Simulation summary

When the Cu2Sb-type AlMnGe(001) surface is calculated with r2SCAN (remark: on (001), next to Al and Ge), the dissociative adsorption barrier of gas-phase H2 (r2SCAN) is 0.46 eV, the r2SCAN energy of H2 fragments coadsorbed on neighboring sites is -0.17 eV and the energy of the H2 dissociation transition state with the r2SCAN functional is 0.46 eV.
We ran r2SCAN+rVV10 on Ni2Te4I (space group C2/m) and found that its cell volume per atom is 26 Å³ per atom.
We ran HSE06+D3 on TiPdPb18O22 (space group I4) and found that its calculated E_gap with SO coupling is 2.14 eV, its crystallographic density D_x is 9.47 g/cc and its ΔE vs. competing phases is 68 meV/atom.
When Au31LiS16 (space group R-3m) (NM calculation) is calculated with B3LYP, the enthalpy of formation is -0.3 eV atom⁻¹.